Computed values

Calculations on *CH₂NH₂ → *CHNH₂ + *H over Ru(0001) with harmonic transition-state theory on r2SCAN+rVV10//rev-vdW-DF2 (remark: the same calculation in rev-vdW-DF2 missed its lab check on barriers) yield a log10 of the forward rate constant in s⁻¹ (200 °C) of 10.7, a log10 of the forward rate constant in s⁻¹ (300 °C) of 11.1, a log10 of the forward rate constant in s⁻¹ (400 °C) of 11.4 and a log10 of the backward rate constant in s⁻¹ (300 °C, per site at unit coverages) of 7.9.
With harmonic transition-state theory on rev-vdW-DF2, we obtain for Mo(C₆H₆)* dissociation into Mo* and C₆H₆* on O-precovered Mo(110) (10.7 O/nm²) (in-plane cell area 1.12 nm²) (remark: this method missed its lab check on clean surfaces' barriers; the layer has a lower arrangement that the search missed; only an estimate, as no saddle converged) a log10 of the forward rate constant in s⁻¹ (200 °C) of -10.0, a log10 of the forward rate constant in s⁻¹ (300 °C) of -5.9 and a log10 of the forward rate constant in s⁻¹ (400 °C) of -3.0.